First-principles data

| compound | symmetry | system | theory | remark | result | measured |
|---|---|---|---|---|---|---|
| α-Sr2VO4 | - | neutral vanadium-site vacancy, 35-site supercell | DFT-PBEsol | - | net spin magnetic moment per cell 0.000 μB; largest local spin magnetic moment μ_spin 0.000 μB | - |
| (110) NaCl-type MgSe surface | - | 11.7 Å thin film | DFT-PBE | - | calculated bandgap 1.20 eV | bulk MgSe (zincblende, F-43m): band gap 4.0 eV |
| ZrReSi | No. 157 | titanium substitutional on zirconium, substitution level 1/9 | DFT-r2SCAN | - | lattice parameter a 6.955 Å; unit-cell edge length c 3.399 Å; ⟨d⟩ from the doped site to its 11 NNs 2.822 Å; change in average atomic volume -1.161 % | - |
| Ba3HfO5 | I4/mcm | - | DFT-PBE | doubtful | reciprocal of the direction-averaged inverse hole effective mass 1.226 m_e | - |
| (110) PbGe surface | No. 216 | 4.6 Å thin film | AM05 | - | conduction band minimum below the vacuum level 3.82 eV | - |
| zinc-blende InSb | No. 216 | gallium substitutional on indium, substitution level 1/16 | DFT-PBE | - | lattice parameter a 6.613 Å; ⟨d⟩ from the doped site to its 4 NNs 2.729 Å; change in average atomic volume -1.214 % | - |
| Mg3Cd5Se2Te6 | No. 160 | neutral cadmium-site vacancy (site 5 of 5), pure-element reservoirs, 48-atom supercell | r²SCAN+D3(BJ) | doubtful: it includes the strain energy of another functional's geometry | formation energy E_f 3.53 eV | - |
| (110) WMoSi4 surface | No. 123 | 4.5 Å thin film | DFT-PBEsol | - | electronic DOS in a window of about ±0.2 eV centered on the Fermi energy 0.707 states/eV per atom | - |
| SnS2 | No. 227 | - | PET-OMAD-S (machine-learned potential) | - | ΔEf -0.44 eV per atom | SnS2 (berndtite, P-3m1): formation enthalpy -153.6 kJ/mol, or -0.53049 eV/atom (298 K) |
| (110) zinc-blende InN surface | - | 3.6 Å thin film | DFT-PBE | - | γ_surf 1.05 J/m² | - |
| (11-20) NiCu2Al surface | No. 156 | 6.7 Å thin film | DFT-PBE | - | calculated bandgap 0.00 eV | - |
| TaGe2 | - | (0001) surface slab, thickness ≈ 9 Å, Al substituted for the outermost Ge | DFT-PBEsol | - | average nearest-neighbor distance ⟨dNN⟩ 2.636 Å; separation of the outermost nuclei along the surface normal 7.026 Å; dNN between a substituted site and the rest of the film 2.726 Å | - |